Simulation summary

| Formula | System | Method | Remark | IR band intensity per simulation cell (electric field along the surface normal) [km/mol] |
|---|---|---|---|---|
| hydroxylated (101) face of α-cristobalite SiO2 with 4.9 OH nm⁻² present as single silanols | band of the umbrella of CH3 bonded to Hf (one mode per cell) at the reacting site after the step O-H* + HfCp2Me2 → O-Hf(C5H5)2Me* + CH4, 1.6 nm² cell | r²SCAN+rVV10 | not checked against measurements; the product may have lower forms | 0.0 |